crystal  method  remark  adsorption energy E_ads (negative = bound) [eV]  formation energy relative to HF(g) and H₂(g) [eV]
F atom adsorbed on the Mo(111) surface  RPBE//rev-vdW-DF2  the same calculation in rev-vdW-DF2 missed its lab check  -5.02  -1.34